am-Ga2O3, Ga atom (neighbours O at 1.77, 1.82, 1.87 and 1.88 Å; nearest metal Ga at 2.80 Å; 5.43 Å from the defect) at an O vacancy holding one H (charge 0; as H on metal; the missing O was bonded to 3 Ga; nearest metals Ga at 1.7 Å, Ga at 1.8 Å, Ga at 2.4 Å, Ga at 3.0 Å and Ga at 3.2 Å); DFT (r2SCAN) (remark: not checked against measurements; a learned potential made the glass; this method's Ga and In couplings were 30 to 70% too small in two measured radicals; the isotropic part lacks core polarization; this form is never the stable one in HSE06); ⁶⁹Ga isotropic HFC constant: 28.8 MHz; ⁶⁹Ga hyperfine tensor eigenvalue closest to zero: 27.0 MHz; principal ⁶⁹Ga HFCC (middle in magnitude): 27.4 MHz; principal ⁶⁹Ga HFCC (largest in magnitude): 32.1 MHz